Simulation summary

r²SCAN+rVV10 predicts that a ScSe(100)/Zr(0001) stack, fit 3 has an ideal work of separation of 1.96 J/m2, a minimum interfacial distance of 2.68 Å and a contact potential difference Φ(film) − Φ(substrate) of -1.29 eV. r²SCAN+rVV10 predicts that a Ti3Se4(11-20)/hexagonal CdSe(10-10) stack (remark: this method failed a lab check: work of separation) has an ideal work of separation of 0.506 J/m2. r²SCAN+rVV10 predicts that F-43m ZnS(110) on R-3m RbYS2(10-11) has an ideal work of separation of 0.397 J/m2, a minimum interfacial distance of 2.29 Å and an interface dipole Δ of 2.05 eV. r²SCAN+rVV10 predicts that P63mc AlN(10-10) on I4/mmm Ca2ZnN2(001), fit 3 has an ideal work of separation of 1.32 J/m2, a minimum interfacial distance of 2.02 Å and an interface dipole Δ of 3.04 eV. r²SCAN+rVV10 predicts that Fm-3m YSb(100) on I-42d CuInTe2(001) (remark: this method failed a lab check: work of separation) has an ideal work of separation of 0.715 J/m2. r²SCAN+rVV10 gives an AuSn(10-11)/SnO2(110) stack (remark: this method failed a lab check: work of separation) an ideal work of separation of 1.36 J/m2. r²SCAN+rVV10 predicts that an Ir(100)/PaAs(100) stack has an ideal work of separation of 4.44 J/m2, a minimum interfacial distance of 2.55 Å and a contact potential difference Φ(film) − Φ(substrate) of 2.55 eV. r²SCAN+rVV10 predicts that a SnS2(0001)/AgAlTe2(101) stack has an ideal work of separation of 0.173 J/m2, a minimum interfacial distance of 3.50 Å and an interface dipole Δ of 0.137 eV.